Computed values

According to DFT-HSE06, Ti4VN5 (C2/m) has a computed band-gap energy of 0.00 eV. At the DFT-HSE06 level, tetragonal Cu2GaAsSe4 (No. 121) shows a computed band-gap energy of 0.48 eV. At the DFT-r2SCAN level, orthorhombic RbNa2PdO2 (rubidium sodium palladium oxide) (No. 58) shows a computed band-gap energy of 0.38 eV. At the DFT-r2SCAN level, orthorhombic Ni5Zn6 intermetallic (No. 71) shows a computed band-gap energy of 0.00 eV.